At the r2SCAN meta-GGA level, a Ga atom (bonded to 4 O; 2.84 Å from the defect) at interstitial H (charge +1; as a hydroxyl; nearest metals In at 2.4 Å, In at 2.6 Å, Zn at 2.8 Å, Zn at 2.8 Å and Ga at 2.8 Å) in amorphous InGaZnO$_4$ generated with a cooling rate of 270 K/ps (remark: not checked against measurements; a learned potential made the glass; without the cell's charged background, about 0.2 eV higher per unit of positive charge; with the core hole its sign may differ) shows an initial-state chemical shift of the Ga 1s binding energy from its mean in the defect-free film of 0.00 eV and an initial-state chemical shift of the Ga 1s XPS binding energy from the same atom's defect-free value of 0.18 eV.
According to r2SCAN meta-GGA, $\mathrm{Cr_{i}}$ migration in monoclinic ZrO$_2$ (path: the lowest for long-range travel along one line, charge +3) (remark: not checked against measurements) has an activation barrier for hopping of 2.29 eV.
At the r²SCAN+rVV10//rev-vdW-DF2 level, the surface reaction Ti(CH3)Cl3* + AlCl2* → Ti(CH3)Cl2* + AlCl3* on the Al-terminated γ-TiAl(110) surface (remark: the same calculation in rev-vdW-DF2 missed its lab check; the slab's lower magnetic state isn't used) shows an activation barrier with respect to the separately adsorbed reactants of 0.40 eV.
At the ωB97X-D3(BJ) level, an intermediate formed when Ga(C$_2$H$_5$)$_3$ undergoes gas-phase ligand exchange with AlH$_3$ to yield GaH(C$_2$H$_5$)$_2$ and AlH$_2$(C$_2$H$_5$) (singlet, both breaking and forming bonds present) shows an entropy with respect to the infinitely separated reactants (298 K, 1 bar) of -163.7 J/(mol K), a Ga–Al distance for the extra bond between the two reactants of 2.57 Å, a Mayer bond order of the additional Ga–Al bond between the two reactants of 0.28 and a Hirshfeld fragment charge (first reactant) of 0.11 e.
At the HSE06 hybrid DFT level, the ($\mathrm{F_{O}}$–$\mathrm{Ge_{Si}}$) defect complex in low quartz (SiO$_2$) (charge 0, spin 1/2, about C1 symmetry, nucleus: F with 1 Si at 1.58 Å, part of the defect, 2.93 Å from the atom with the most spin) shows a site spin magnetisation (Voronoi-cell integration) of 0.001 electrons.
At the CCSD(T)//ωB97X-D3(BJ) level, the gas-phase dissociation GeI3 → GeI2 + I (remark: not checked against measurements) shows a bond dissociation energy at 0 K of 0.99 eV.
At the B2GP-PLYP-D3(BJ)//ωB97X-D3(BJ) level, the gas-phase dissociation Bi(vinyl)3 → Bi(vinyl)2 + C2H3 (remark: not checked against measurements) shows a bond dissociation energy at 0 K of 2.43 eV.
According to HSE06 on r²SCAN+rVV10 geometries, a Pca2_1 HfO$_2$ (101) slab in vacuum (8 cation layers) (polar axis [001], adsorbed species: NH$_2$⁻ (positive face) and H⁺ (negative face), 1 each per 36 Å²) (remark: not checked against measurements; sensitive to the arrangement of H) has a vacuum level on the side the polarization points toward minus that on the opposite side of 0.44 eV and an IE shift vs. bare film (from bulk E$_v$, avg. of both faces) of -0.48 eV.